Simulation summary

SCAN run on trigonal rubidium hexafluorogermanate (remark: doubtful) finished: directionally averaged hole effective mass (harmonic mean) = 9.023 m0
GFN1-xTB (tight binding) run on B3NP2 (P3m1, no. 156), +0.75% uniaxial strain along [11-20] (remark: doubtful: the gap is so narrow that the bands may be inverted) finished: directionally averaged hole effective mass (harmonic mean) = 0.366 m0
LDA run on Sc2SeTe2 (R3m) finished: directionally averaged hole effective mass (harmonic mean) = 0.233 m0, Voigt–Reuss–Hill shear modulus = 20.70 GPa, Young's modulus (Voigt–Reuss–Hill average) = 52.00 GPa, second-order elastic constant C11 = 90.92 GPa, second-order elastic constant C12 = 23.48 GPa
RPBE run on Hf3Zr2S10, sheet, +1.5% uniaxial strain along a shortest lattice vector, other dimensions held finished: directionally averaged hole effective mass (harmonic mean) = 0.269 m0